Computed values

HSE06 with spin-orbit coupling where it matters, at 300 K gives ZnInAsTe [R3m] (carriers: electrons) a conduction-band DOS effective mass from HSE06 of 0.06 m_e. HSE06 with spin-orbit coupling where it matters, at 300 K gives GaO6Sc3 [#148] a conduction-band DOS effective mass from HSE06 of 5.39 m_e. HSE06 with spin-orbit coupling where it matters, at 300 K gives SrYSi4N7 [P63mc] a conduction-band DOS effective mass from HSE06 of 0.48 m_e. HSE06 with spin-orbit coupling where it matters, at 300 K predicts that monoclinic aluminium niobate [#12] has a conduction-band DOS effective mass from HSE06 of 3.29 m_e. HSE06 with spin-orbit coupling where it matters, at 300 K gives AlNO2Zn2 [#36] a conduction-band DOS effective mass from HSE06 of 0.30 m_e. HSE06 with spin-orbit coupling where it matters, at 300 K gives pyrochlore samarium dititanate (remark: without spin-orbit coupling) a conduction-band DOS effective mass from HSE06 of 1.57 m_e. HSE06 with spin-orbit coupling where it matters, at 300 K predicts that Hg2O4Si [#62] has a conduction-band DOS effective mass from HSE06 of 0.30 m_e. HSE06 with spin-orbit coupling where it matters, at 300 K gives O16Sn5Sr4Ti [#8] (carriers: electrons) a conduction-band DOS effective mass from HSE06 of 0.46 m_e. HSE06 with spin-orbit coupling where it matters, at 300 K predicts that AlBi3O6 [#36] has a conduction-band DOS effective mass from HSE06 of 1.65 m_e. HSE06 with spin-orbit coupling where it matters, at 300 K gives calcium metavanadate [#12] a conduction-band DOS effective mass from HSE06 of 10.74 m_e. HSE06 with spin-orbit coupling where it matters, at 300 K predicts that Bi12O20Pb [#197] has a conduction-band DOS effective mass from HSE06 of 3.43 m_e. HSE06 with spin-orbit coupling where it matters, at 300 K predicts that Ag2HgSiO4 [I-4] has a conduction-band DOS effective mass from HSE06 of 0.33 m_e.